Calculated properties

Formula & Symmetry & Method & net magnetization [μB/atom] \\
\hline
Li$_2$ZnMo$_2$O$_5$ & Cm, #8 & r2SCAN+U & 0.00 \\
Ra$_2$AcAsO$_6$ & Fm$\bar{3}$m, #225 & r2SCANh & 0.00 \\